Computed values

An F atom (bonded to S; F-S 1.57 Å; one of 2 alike) of intact adsorbed SF4 on a-HfO2 functionalized with OH at 6.7 groups/nm² (coverage 0.84 per nm²) was studied in r²SCAN ΔSCF on r²SCAN+rVV10 geometries (remark: its lab check passed, but had no case like this; one small patch, and a learned potential made the glass; less sure, as electrons probably drifted into a level that the hole pulls down), where its F 1s binding energy (referenced to the vacuum level of the adsorbate-free surface, calibrated to one measured line) equals 692.96 eV.